Simulation summary

According to r2SCAN meta-GGA, Sc2HfZn8 (C2/m) has an unscreened Drude ħω_p of 3.77 eV, a minimum unscreened ħω_p over polarizations of 3.07 eV, an energy of the lowest-lying plasmon of 13.54 eV, a plasmonic FOM (−Re ε/Im ε) at 633 nm of 0.02, a solar energy absorption of an opaque layer of 40 % and a visible light transmittance of a 10 nm film of 23 %.
At the r2SCAN meta-GGA level, RuCo₃Ta₂ (P6₃/mmc) shows a first-neighbor distance r(Co–Co) of 2.32 Å, a shortest Co–Ru distance of 2.47 Å and a shortest Ta–Co distance of 2.79 Å.
At the r2SCAN meta-GGA level, NiVSi (Pnma) shows a shortest Ni–Si distance of 2.27 Å and a shortest V–Si distance of 2.50 Å.
At the r2SCAN meta-GGA level, InRuCa₄ (C2/c) shows an electron occupation of the 4d subshell per ruthenium atom of 8.0, a DOS-weighted average of E − EF over occupied Ru 4d states of -1.65 eV, an electron occupation of the 5s subshell per indium atom of 1.7, a DOS-weighted average of E − EF over occupied In 5s states of -5.22 eV, an electron occupation of the 5p subshell per indium atom of 3.7 and a DOS-weighted average of E − EF over occupied In 5p states of -1.08 eV.